amorphous Ga2O3, O atom (neighbours Ga at 1.86 Å (which has 4 O), Ga at 1.92 Å (4 O), Ga at 1.99 Å (5 O); 2.9 Å from the defect) at an O vacancy (charge +1; the missing O was bonded to 3 Ga; nearest metals Ga at 1.7 Å, Ga at 2.0 Å, Ga at 2.3 Å, Ga at 3.3 Å and Ga at 3.3 Å); r2SCAN (remark: not checked against measurements; a learned potential made the glass; this form is never the stable one in HSE06); isotropic ¹⁷O hyperfine coupling -66.1 MHz; principal ¹⁷O hyperfine value (smallest in size) -56.6 MHz; principal ¹⁷O hyperfine value (middle in size) -56.6 MHz; principal ¹⁷O hyperfine value (largest in size) -85.2 MHz
w-AlN, C_{i} center, charge +3, spin 1/2, about C3v symmetry, nucleus: Al with 4 N at 1.81 to 1.94 Å and 1 C at 2.24 Å, 2.24 Å from the atom with the most spin, mean of 3 alike; PBEsol on HSE06 geometries (remark: this charge is never the stable one; a lower, rearranged state exists; the isotropic part lacks core polarization); isotropic ²⁷Al hyperfine coupling a 4.20 MHz; axial ²⁷Al hyperfine coupling b (A∥ = a + 2b) 0.42 MHz
Si(100)-(2×1), with one F on each dimer atom, etch step (*Si)2(*SiF)GeF + F(g) → (*Si)2GeF2 + *SiF• (F• breaking the Ge-Si dimer bond, from the Ge side; Ge in place of the reacting Si atom), 1.18 nm² cell; r2SCAN+rVV10 (remark: this method missed its lab check on barriers; no saddle was found; semilocal DFT tends to lower or remove radicals' barriers); activation barrier (from the start of the path) 0.00 eV
gas-phase reaction SnMe3(Me-amd) → SnMe2(Me-amd) + Me, Me-amd: N,N'-dimethylacetamidinato; r2SCAN-D4//PBE0-D3(BJ); bond dissociation enthalpy at 298 K 254.5 kJ/mol
the (111) surface of cubic (Fm-3m) HfO2, bare, lowest termination found; r2SCAN+rVV10 (remark: not checked against measurements; keeps its phase only while its symmetry is held); surface energy 1.34 J/m²
YSi [#63], V_{Si} center; r2SCAN + transition-state theory with r2SCAN vibrations (remark: this method missed its lab check on diffusion in compounds; a lower path may exist; uses lower magnetic states in which it wasn't relaxed); log10 of the defect's own diffusion coefficient in cm²/s at 300 °C (along a) -36.8
*SiF2 → *SiF + *F on CoSi2(111) (Si-terminated); rev-vdW-DF2 (remark: this method missed its lab check); activation barrier from the adsorbed reactant 1.03 eV; energy of the transition state relative to the gas-phase reactant -0.98 eV
SrTiO3/SrZrO3 superlattice (perovskite structure, (111) orientation), 2 and 2 cation planes in turn, stress-free, space group Pc, pseudocubic axes a ≤ b ≤ c; PBEsol (remark: the same calculation in PBEsol on the r2SCAN+rVV10 structure missed its lab check); optical permittivity along a 5.37; optical permittivity along b 5.40; optical permittivity along c 5.40
gas-phase oxidative addition of CH3OH to Ir(acac)(CO)2 to give IrH(CH3O)(acac)(CO)2, acac: acetylacetonate; transition-state theory with Eckart tunneling on ωB97M-V//ωB97X-D3(BJ) (remark: this method missed its lab check on rates; may be far slower at low pressure); log10 of the reaction probability per collision (100 °C, high-pressure limit) -28.3; log10 of the reaction probability per collision (200 °C, high-pressure limit) -23.5; log10 of the reaction probability per collision (300 °C, high-pressure limit) -20.3; log10 of the reaction probability per collision (400 °C, high-pressure limit) -18.0
single H2 molecule in an interstitial position in amorphous In2O3, site-averaged next to voids, Fermi level at Ec, reference state: gaseous H2; DD-PBE0 (remark: a learned potential made the glass; not checked against measurements); formation energy (charge 0, where H2 stays whole) 0.25 eV
monoclinic ZrO2 [P21/c], C on O's site, charge +3, at a 3-fold site of O, C1 symmetry, local vibrational mode: the 2nd highest of 2, mainly a stretch of O-C; PBEsol at r2SCAN's lattice (remark: its lab check passed, but had no case like this); harmonic wavenumber 970 cm-1
B-doped wurtzite GaN with B on 16.7% of cation sites, σ = 0, single SQS configuration, Ga40B8N48; r2SCAN (remark: not checked against measurements); longitudinal sound speed along c at open circuit 8.20 km/s
low-cristobalite SiO2 (101) facet terminated by single silanols at 4.9/nm², surface O atom (bonded to Si, and to Zr of the adsorbate; 0.3 Å below the adsorbate-free surface's top heavy atom) beside reacted Zr(NMe2)4 (turned into C8H26N4Zr (with H2 from the slab, on O)), surface coverage 0.61 nm⁻²; HSE06 ΔSCF on r2SCAN+rVV10 geometries (remark: its lab check passed, but had no case like this; other products may be lower); core-level O 1s binding energy (from the vacuum level of the adsorbate-free surface, calibrated to one measured line) 536.30 eV; core-level O 1s binding-energy shift (relative to the substrate's own line) -1.66 eV
amorphous In-Ga-Zn oxide (In:Ga:Zn = 1:3:6), O atom (bonded to 2 Ga and 1 Zn; 3.93 Å from the defect) at an O vacancy holding one H (charge +1; as H on metal; the missing O was bonded to 2 Ga and 1 Zn; nearest metals Ga at 1.8 Å, Zn at 2.3 Å, Ga at 2.3 Å, Zn at 3.1 Å and Ga at 3.1 Å); r2SCAN (remark: not checked against measurements; a learned potential made the glass; without the cell's charged background, about 0.2 eV higher per unit of positive charge; with the core hole its sign may differ); initial-state O 1s binding-energy shift (relative to its element's mean in the defect-free film) 0.38 eV; initial-state O 1s binding-energy shift (relative to the same atom without the defect) 0.05 eV
Ta [#229], free-standing (110) slab, 1.17 nm thick,, 5-layer slab; RPBE on rescaled r2SCAN geometries; density of states at the Fermi level 1.28 states/(eV atom)
amorphous Si3N4 film surface with NH2 and NH site densities of 4.3 and 4.3 nm⁻², respectively, reaction N-H* + Ru(tmm)(CO)3 → N-Ru(CO)3(tmm·H)* (Ru(tmm)(CO)3 = tricarbonyl(trimethylenemethane)ruthenium) at a full inhibitor layer of acetylacetone (enol) (bound by Hacac + NH2* → C5H7O2* + NH3; 3.4 per nm²), A = 1.16 nm² per cell; optB88-vdW//r2SCAN+rVV10 (remark: not checked against measurements; from a constrained structure, not a true saddle; its edge-sharing tetrahedra may be unusually reactive; one patch of a glass that a learned potential made; the slab has a lower form); transition-state energy (relative to the separated reactants) 3.36 eV; activation barrier (from the adsorbed state) 4.00 eV; shift of the transition-state energy by the inhibitor (inhibited less uninhibited surface, each at its best site) 3.23 eV
Σ51 (551)[1-10] symmetric tilt grain boundary in CsCl-type RuAl; r2SCAN (remark: not checked against measurements; the work of separation may be too high; may not be converged; may depend on the cell's size); work of separation 3.59 J/m²
the reaction Ru(C6H6)(tmm)(g) + 4 CH3CH2OH(g) → Ru(s) + 4 CH3CHO(g) + 5 C2H4(g), tmm: trimethylenemethane; CCSD(T) with measured sublimation enthalpies; reaction enthalpy at 298 K 2.67 eV
tetragonal P42/nmc phase of ZrO2 with 6.25% Ce on cation sites, the dopants filling neighbouring cation planes one after another, planes normal to the polar phase's b axis, no applied stress or strain, modeled with a Zr30Ce2O64 cell; r2SCAN+rVV10 (remark: this method missed its lab check); mean static permittivity (at fixed strain) 47.7; lowest principal static permittivity (at fixed strain) 19.5; middle principal static permittivity (at fixed strain) 61.0; highest principal static permittivity (at fixed strain) 62.5
(Mg, Ti)-codoped w-GaN with Mg on 16.7% and Ti on 16.7% of cation sites, (0001) film, εxx = εyy = 0%, single SQS cell (Ga32Mg8Ti8N48); r2SCAN+rVV10; density 5.153 g/cm³; effective polar phonon frequency (perpendicular to c) 544 cm-1; effective polar phonon frequency (along c) 502 cm-1
Rh5Zr3 [#63], crystal structure from r²SCAN, cell edges b, c, a in order of increasing length; PBEsol + Boltzmann transport with a constant relaxation time (remark: the same calculation in r2SCAN missed its lab check on Hall coefficients for a constant mean free path; a component's sign depends on the scattering that is assumed); ordinary weak-field Hall coefficient at 295 K (negative if electron-like) (field along a) 3.43 ×10⁻¹⁰ m³/C; ordinary weak-field Hall coefficient at 295 K (negative if electron-like) (field along b) 2.93 ×10⁻¹⁰ m³/C; ordinary weak-field Hall coefficient at 295 K (negative if electron-like) (field along c) 2.44 ×10⁻¹⁰ m³/C; ordinary weak-field Hall coefficient at 295 K (negative if electron-like) (averaged over directions) 2.94 ×10⁻¹⁰ m³/C
slab model of the tetragonal Hf0.5Zr0.5O2 (001) surface (P42/nmc, free-standing, 6 cation layers), indexed with a = 3.6 Å, b = 3.6 Å, c = 5.2 Å, alternating Hf/Zr layers, coverage of 1 NH3 per 26 Å² surface cell on each side; HSE06 on r2SCAN+rVV10 geometries (remark: not checked against measurements); energy of the crystal that it was cut from relative to the bulk monoclinic (P21/c) phase 124.3 meV per cation
Al(N(CH3)2)* + H* → Al* + HN(CH3)2* on Al/Sc-terminated Al3Sc(111); r2SCAN+rVV10//rev-vdW-DF2 (remark: this method puts whole depositions too far uphill); reaction energy (each species adsorbed separately) 0.14 eV
reactant complex of the gas-phase reaction Si(CH3)2(N(CH3)2)2 + B(OH)(OSiH3)2 → Si(CH3)2(N(CH3)2)(OB(OSiH3)2) + HN(CH3)2, singlet; second reactant: a molecular model of boron's hydroxyl; surface modeled: silica; r2SCAN-D4//ωB97X-D3(BJ) (remark: not checked against measurements); enthalpy at 298 K relative to the separated reactants -43.6 kJ/mol
Sr-doped tetragonal (P42/nmc) ZrO2 with Sr on 3.12% of cation sites and compensating vacancies on 1.56% of O sites, σ = 0, single SQS configuration, Zr31SrO63; HSE06 (remark: not checked against measurements); shortest edge of the pseudocubic cell 5.096 Å; middle edge of the pseudocubic cell 5.096 Å; longest edge of the pseudocubic cell 5.204 Å
the gas-phase dissociative ionization e⁻ + CrO2I2 → CrOI2 + O⁺ + 2 e⁻; r2SCAN-D4//ωB97X-D3(BJ) (remark: not checked against measurements; the double hybrid and the other functionals disagree); thermochemical threshold energy at 0 K 18.51 eV
gas-phase ion-pair formation e⁻ + Fe(CO)4(SMe2) → Fe(CO)4⁻ + Me2S⁺ + e⁻; ωB97M-V//ωB97X-D3(BJ) (remark: not checked against measurements; the double hybrid and the other functionals disagree); thermochemical threshold energy at 0 K 7.70 eV
Al [#225], substitutional-interstitial Cu-B pair (Cu on the Al site), pair at 2.11 Å in a cell of 108 lattice sites, no bridging host atoms, 5 Al in the first shell of B; PBEsol on rescaled r2SCAN geometries (remark: not checked against measurements; takes r2SCAN's k-mesh correction, which is too large for this functional; may not be converged with the k-mesh); binding energy (positive if they attract) 0.036 eV
a Si dangling bond (backed by two Si and one O) near the interface of HfO2/SiO2 on Si(001), 0.6 Å into the Si from interface 1, the upper (001) face of Si against SiO2, total charge 0, reaction: Si-H → H in one of that atom's back bonds; RPBE (remark: one path at one site in one model; the same calculation in HSE06 missed its lab check); forward barrier 2.00 eV
Ti-substituted NiSi2(111) (Si-terminated, one Si → Ti, site depth 1.4 Å); rev-vdW-DF2 (remark: this method missed its lab check on pure metals); substitution energy (Ti taken from solid Ti, Si returned to solid Si) -0.19 eV; segregation energy (from the like site 4.6 Å deep, negative if this site is favored) 0.38 eV
RP-phase Sr4Zr3O10, stress-free, space group P21/c, the ideal Ruddlesden-Popper cell's axes a ≤ b, single domain at 0 K and fixed strain; r2SCAN+rVV10 with PBEsol's Born charges and ε∞ (remark: not checked against measurements; the Ruddlesden-Popper cell can't hold tilts that may lower it); permittivity between fields of ±1 MV/cm (along b) 32.5; polarization induced by 1 MV/cm (along b) 2.79 μC/cm²; energy density stored at 1 MV/cm (along b) 1.39 J/cm³
wurtzite AlN with Sc on 41.7% of the cation sites, (0001) film at -3% biaxial strain, one quasi-random Al28Sc20N48 cell, uniform polarization reversal through the layered hexagonal structure; r2SCAN+rVV10 (remark: this method missed its lab check; real films switch at far lower fields); intrinsic coercive field from the path's steepest slope (forward) 31.7 MV/cm; intrinsic coercive field from the path's steepest slope (backward) 31.8 MV/cm